Simulation summary

Within r2SCAN on HSE06 geometries, a fluorine interstitial defect next to arsenic on a lattice site in silicon (charge +1, spin 1/2, about Cs symmetry, nucleus: Si with 1 F at 1.84 Å, 2 Si at 2.32 Å and 1 As at 2.40 Å, with the most spin) (remark: this charge is never the stable one; probably depends on the cell's size; the isotropic part lacks core polarization) is found to have a ²⁹Si Fermi contact term of -177 MHz and an anisotropic HF interaction constant b for ²⁹Si (defined by A∥ = a + 2b) of -25.0 MHz.